Those unreacted O-H bonds that were held in place (3 per cell) around the step O-HfCl3* + MeNH2 → O-HfCl2(NHMe)* + HCl (earlier: HfCl4 binds at O-H and loses Cl as HCl) on hydroxylated α-cristobalite SiO₂(101) (single silanols, 4.9 OH/nm²) (computational cell 1.6 nm² in area) was studied in finite-field PBEsol (remark: not checked against measurements; another conformer than in r2SCAN+rVV10; the product may have lower forms; each bond is taken as a local mode), where its summed infrared intensity of their stretches (after the step, field normal to the surface) equals 30 km/mol.
Within r²SCAN, O at the Σ19 (116)[1-10] symmetric tilt grain boundary in bcc W (most stable site, one solute atom per 0.62 nm²) is found to have a shortest O-W distance from the solute of 2.01 Å, a Bader charge of the O solute of -1.27 e and a Voronoi volume of the O solute of 13.3 Å³.
Within HSE, N substituting for O near the a-HfO₂/a-In₃GaZn₂O₈ interface (distance to interface 1 = 0.5 Å, in a-In₃GaZn₂O₈, nearest neighbors 1 × Ga, 1 × Hf, 1 × Zn) (remark: one site in one model; this method missed its lab check) is found to have an isotropic N-14 hyperfine coupling of the atom with the most spin (charge state +2) of 22.7 MHz.
a C vacancy with added 3 H near the interface of nitrided SiO2 on the polar faces of 4H-SiC (3.8 Å from interface 1 into the 4H-SiC, Si-face (0001) 4H-SiC in contact with nitrided SiO₂) was studied in r²SCAN (remark: one site in one model; not checked against measurements), where its binding energy (positive if bound) relative to 3 separate atoms of interstitial H 4.9 Å into the 4H-SiC (Fermi level at the VBM of 4H-SiC) equals 2.61 eV, its binding energy (positive if bound) relative to 3 separate atoms of interstitial H 4.9 Å into the 4H-SiC (Fermi level at mid-gap of 4H-SiC) equals 7.54 eV and its binding energy (positive if bound) relative to 3 separate atoms of interstitial H 4.9 Å into the 4H-SiC (Fermi level at the CBM of 4H-SiC) equals 3.25 eV.
the second transition state in the aqueous cleavage of the Si-N bond of SiF3-N(SiH3)2 (a cluster model of silicon nitride) by HF (1 further explicit water, etchant at 1 mol/L, associative path; at this point: H transfer) was studied in ωB97M-V/SMD//B3LYP-D4, where its Si-N Wiberg bond order (bond to the leaving group) equals 0.70, its intrinsic atomic orbital charge on the central Si equals 2.00 e and its intrinsic atomic orbital charge on the leaving N equals -1.34 e.
Within optB88-vdW on rev-vdW-DF2 geometries, an ordered monolayer of the phosphonic acid C10H6F17O3P (R-PO(OH)2 → RPO3H* + ½ H2, R = 1H,1H,2H,2H-perfluorodecyl) on adsorbate-free Pt(111) surface (Γ = 2.5 molecules nm⁻², 1/cell) (remark: not checked against measurements) is found to have a reaction energy per molecule (from the uncoated surface and the gas, negative if favourable) of -1.94 eV.
Within GGA-PBEsol, the band of the rock of CH2 bonded to C and Zn (mixed with the rock of CH3 bonded to C; one mode per cell) at the reacting site before the step ZnEt* → Zn* + Et* (earlier: ZnEt2 dissociates at its bond to Et) on bare iridium (111) substrate (computational cell 1.0 nm² in area) (remark: not checked against measurements) is found to have an infrared intensity (per cell, field normal to the surface) of 0.2 km/mol.
Within r²SCAN, antipolar Pbca ZrO₂ co-doped with 3.12% Al on the cation sublattice and 1.56% H on the anion sublattice (fully relaxed, single Zr₃₁AlO₆₃H SQS) (remark: not checked against measurements) is found to have an energy relative to the polar Pca21 phase of -0.7 meV per formula unit.
Within r²SCAN, the recoil ejection of HfCl from the surface of amorphous HfO2 with 6.7 OH per nm², then modified (added HCl: 0.8 per nm²) (1.19 nm² cell, 0 K, initial velocity along the outward normal given to the whole HfCl unit, which is anchored by 6 Hf-O bonds and whose Hf sits 3.26 Å below the top atom) (remark: not checked against measurements; a learned potential made the glass) is found to have a frozen-atom removal energy (to take neutral HfCl far away with every atom frozen) of 21.04 eV.
Within HSE06 on r2SCAN geometries, scandium on the silicon sublattice at the Si core of a basal 30° Shockley partial in silicon carbide [P6₃mc] (4H polytype, Burgers vector 1/3⟨1-100⟩, line along ⟨11-20⟩, glide plane (0001), core structure: glide set, with its core atoms paired along the line, one defect per 12.3 Å of line) (remark: the same calculation in r2SCAN missed its lab check in Si) is found to have a binding energy to the dislocation (positive if they attract, Fermi level 0.72 eV above the valence band) of 2.31 eV and a binding energy to the dislocation (positive if they attract, Fermi level 2.96 eV above the valence band) of 1.04 eV.
Mg on In's site in zinc-blende InP [F-43m] (in its lowest form at each charge) was studied in DD-r2SCAN, where its relaxation volume (charge -1, Fermi level at the valence band top) equals -2.8 Å³, its relaxation volume (charge -1, Fermi level at the conduction band bottom) equals -16.9 Å³, its slope of the formation energy with tensile biaxial strain in the (001) plane (charge -1, Fermi level at the valence band top) equals 11 meV/% and its slope of the formation energy with tensile strain under uniaxial stress along [110] (charge -1, Fermi level at the valence band top) equals 6 meV/%.
Within HISS, oxygen at an interstitial site near the junction of orthorhombic-phase Hf₀.₅Zr₀.₅O₂(100) and amorphous SiO₂ (0.4 Å into the orthorhombic Hf0.5Zr0.5O2 from interface 1, bonded to 1 Hf + 2 O at charge +2, bonded to 1 Hf + 1 Si + 1 Zr at charge -2) (remark: one site in one model; its depth differs with its charge; the same calculation in HSE06 missed its lab check) is found to have a transition level above valence band of orthorhombic Hf0.5Zr0.5O2 (+2/+1) of 1.81 eV.
Within r2SCAN ΔSCF, an In atom (with a share of the trapped electrons; neighbours O at 2.14, 2.19, 2.23 and 2.35 Å; nearest metal Zn at 2.53 Å; 2.51 Å from the defect) at interstitial H (charge -1; as a hydroxyl; nearest metals Zn at 2.3 Å, Zn at 2.4 Å, Zn at 2.5 Å, In at 2.5 Å and Zn at 2.8 Å) in amorphous In-Ga-Zn oxide (In:Ga:Zn = 5:1:6) (remark: not checked against measurements; a learned potential made the glass; it may ionize in a larger cell; metals trap two of the electrons, and in HSE06 such forms are almost never as stable as charge +1; without the cell's charged background, about 0.2 eV higher per unit of positive charge) is found to have a core-level In 3d binding-energy shift (relative to its element's mean in the defect-free film) of -0.40 eV.
The band of the antisymmetric C-H stretch of CH3 bonded to Al (4 modes per cell) at the reacting site before the step AlMe2* → AlMe* + Me* (earlier: AlMe3 monomer dissociates at its bond to Me) on bare amorphous InGaZnO4 (1.2 nm² cell) was studied in GGA-PBEsol (remark: not checked against measurements; one small patch, and a learned potential made the glass; rough, from few k-points), where its infrared intensity (per cell, summed over both in-plane directions) equals 56 km/mol.
Substitutional gallium on the nickel site (GaNi) in Ni-Al compound Ni₂Al₃ [P3̄m1] (element-rich limits at μ_i = μ_i(pure element) or where a vacancy formation energy reaches zero, other compounds neglected) was studied in RPBE on r2SCAN geometries (remark: not checked against measurements), where its solution energy (Ni-rich, Ga from bulk Ga) equals 1.57 eV and its solution energy (Al-rich, Ga from bulk Ga) equals 0.08 eV.
adsorbed CH₃CHNCH₃ on Co/Si-terminated CoSi₂(110) was studied in detailed balance with unit sticking on r2SCAN+rVV10//rev-vdW-DF2 (remark: the same calculation in rev-vdW-DF2 missed its lab check on binding energies), where its log10 of the desorption rate constant in s⁻¹ (200 °C) equals -1.1, its log10 of the desorption rate constant in s⁻¹ (300 °C) equals 2.2 and its log10 of the desorption rate constant in s⁻¹ (400 °C) equals 4.4.
A C atom (in C4H13N2Si; bonded to 3 H and N; one of 4 alike) of the adsorbed product of the step Ge-H* + SiH(NMe2)3 → Ge-SiH(NMe2)2* + HNMe2 on H-terminated Ge(100)-(2×1) (one H per dimer atom) (adsorbed at a surface density of 0.78 × 10¹⁴ per cm²) was studied in HSE06 ΔSCF on r2SCAN+rVV10 geometries (remark: not checked against measurements; the product may have lower forms), where its core-level C 1s binding-energy shift (relative to C bonded to 3 H and N in gaseous SiH(NMe2)3) equals -1.14 eV.
The band of the symmetric Ru-N stretch of N bonded to two C and two Ru (mixed with the motion of the slab's own bonds; one mode per cell) at the reacting site before the step NMe2* → MeN=CH2* + H* (earlier: NMe2 is adsorbed alone) on bare ruthenium (0001) substrate (computational cell 1.0 nm² in area) was studied in rev-vdW-DF2 (remark: not checked against measurements), where its infrared intensity (per cell, field normal to the surface) equals 1.4 km/mol.
Within rev-vdW-DF2, an ordered monolayer of the carboxylic acid C7H6O2 (R-COOH → RCOO* + H*, R = phenyl, H* on a surface anion) on clean GaN(101̄0) (Γ = 3.04 molecules nm⁻², 1/cell) is found to have a mean number of bonds to the surface of 2 per molecule and a mean bond length from the molecule's O to the surface's Ga of 2.00 Å.
N_O in amorphous In-Ga-Zn-O (In:Ga:Zn = 5:1:3) (at an O site with original bond lengths of 1.91 and 1.99 Å (Zn–O) and 2.25 Å (In–O)) was studied in HISS (remark: a learned potential made the glass; not checked against measurements, and a related check on crystals missed; one site in one model), where its transition level below conduction band (+1/-1) equals 0.53 eV.
Within PBEsol on rescaled r2SCAN geometries, the Cu-Al compound Cu₂Al₃ [P3̄m1] is found to have a bulk density of states at the Fermi level of 0.234 states/(eV atom).
the oxidative attack of Br₂ on the Al–P bond of the AlCl₂(H₂O)–PH₂ cluster model of AlP in water (microsolvated by 3 additional H2O, c(etchant) = 1 mol/L, oxidation in multiple steps) was studied in LC-ωPBE-D3(BJ)/SMD//B3LYP-D4 (remark: this method missed its lab check; the change with temperature is unreliable; rough, as its top isn't a saddle; the metal has fewer neighbors than in many solids, so may react far more easily than its film; the metal may hold too few waters; ωB97M-V's barriers on metals are below measured ones), where its log10 of the Eyring rate per bond in s⁻¹ (80 °C, 1 mol/L of etchant) equals 10.9.
thermal ALD of Cu on Cu(111) from [CuI]3, then B2H6 (doses: 10 Pa for 2 s then 100 Pa for 10 s, with 5 s purges) was studied in a mean-field microkinetic model on RPBE//rev-vdW-DF2 (worse than guessing on published processes) (remark: this model missed its lab check; growth may be false or begin too cold, as the functionals may put it too far downhill), where its lowest temperature of the ALD window (scanned from 50 to 400 °C) equals 100 °C and its highest temperature of the ALD window (scanned from 50 to 400 °C) equals 200 °C.
Within rev-vdW-DF2, the surface reaction RuF₅* → RuF₄* + F* over Al-terminated RuAl(100) with a preadsorbed F density of 11.2 per nm² (slab area 1.07 × 10⁻¹⁴ cm² per cell) (remark: this method missed its lab check on clean surfaces' barriers; the surface itself rearranges; the layer rearranges into a higher form than its reference, and a lower one may exist; any barrier to entering the layer is left out) is found to have an energy of the transition state relative to the gas-phase reactant of -4.43 eV.
Within r2SCAN+rVV10, the reaction B-O + CH3OH → B-OCH3 + H-O of one molecule with one B-O bond in BPSG with an atomic ratio B:P:Si = 3:2:14 (modeled as Si₂₈B₆P₄O₇₅) (reacted state of one typical bond of 1.35 Å, first shell of 3 O around the attacked B and 1 B + 1 Si around the departing O, whose bond angle is 149°) (remark: the glass is a bond-switching model; the attacked bond doesn't fully break) is found to have a Bader charge of the attacked B of 2.45 e, a Bader charge of the leaving O of -1.53 e, a Bader charge of the molecule's O of -1.38 e and a Bader charge of the transferred H of 0.72 e.
the H-decorated V_N near the interface of h-BN on 1L WSe₂ (1.9 Å into the h-BN from interface 1) was studied in r2SCAN+rVV10 (remark: one site in one model; one charge is only metastable; includes a wider rearrangement of the stack; its depth differs with its charge; the same calculation in HSE06 missed its lab check), where its transition level above valence band of monolayer WSe2 (+2/+1) equals -0.09 eV, its transition level above valence band of monolayer WSe2 (+2/0) equals -0.37 eV and its transition level above valence band of monolayer WSe2 (+1/0) equals -0.65 eV.
Within PBEsol ΔSCF on r2SCAN+rVV10 geometries, an N atom (in a molecule with no bond to the surface; bonded to C and N; accepting an H bond from O) of intact adsorbed 1,2,4-triazole on OH/H-terminated Si(100)-(2×1) (one of each per dimer, all OH on the same side of the dimer row) (adsorbed at a surface density of 0.85 × 10¹⁴ per cm²) (remark: the surface is metastable, as it has a lower form) is found to have a core-level N 1s binding energy (from the vacuum level of the adsorbate-free surface, calibrated to one measured line) of 404.75 eV.
Within r2SCAN + harmonic transition-state theory, P migration by the interstitial mechanism in RuO2 [P42/mnm] (in the fastest direction, within the (001) plane) (remark: not checked against measurements; run without spin, though r2SCAN would give the crystal moments; one saddle of the network is mostly a move of host atoms, with an assumed prefactor; a lower path may have been missed; most of the impurity would be trapped at vacancies, so a measured diffusivity would be lower) is found to have a log10 of the diffusivity in m²/s (100 °C) of -30.6, a log10 of the diffusivity in m²/s (400 °C) of -20.0, a log10 of the diffusivity in m²/s (800 °C) of -15.1, an activation energy of diffusion (Arrhenius slope at 400 °C) of 1.76 eV and a log10 of the diffusion prefactor D0 in m²/s (400 °C) of -6.8.
Within r²SCAN, phosphorus at an interstitial site (Pᵢ) in niobium disilicide [P6₂22] (P incorporated from PH₃ with loss of H₂, at its preferred site coordinated to 4 Si and 4 Nb) (remark: not checked against measurements) is found to have a solution energy (without zero-point energy) of 3.01 eV and a solution energy (with zero-point energy) of 2.83 eV.
Substitutional silver on the zirconium site (AgZr) in m-zirconia (charge -2, spin 1/2, about C1 symmetry, nucleus: Ag with 4 O at 2.07 to 2.21 Å, part of the defect and with the most spin) was studied in HSE (remark: transition-metal guests' couplings missed their lab check; the orbital term is left out, and may be large), where its isotropic ¹⁰⁷Ag hyperfine coupling a equals 123 MHz and its axial ¹⁰⁷Ag hyperfine coupling b (A∥ = a + 2b) equals 35.4 MHz.
an adatom of Cl on free-standing monolayer 2H-WTe2 was studied in rev-vdW-DF2 (remark: such values missed their lab check), where its transition level above valence band (+1/0) equals -0.04 eV, its transition level below conduction band (+1/0) equals 1.13 eV, its transition level relative to the vacuum level (+1/0) equals -4.93 eV, its transition level above valence band (0/-1) equals 0.36 eV, its transition level below conduction band (0/-1) equals 0.73 eV and its transition level relative to the vacuum level (0/-1) equals -4.53 eV.
adsorbed Hf(NH₂)F on Hf/N-terminated HfN(100) was studied in rev-vdW-DF2, where its N-H bond length within the adsorbate equals 1.03 Å.